We ran SevenNet-l3i5 (machine-learned potential) on MnCoPt3Ni3 [P4mm] and found that its heat of formation is -0.07 eV/atom.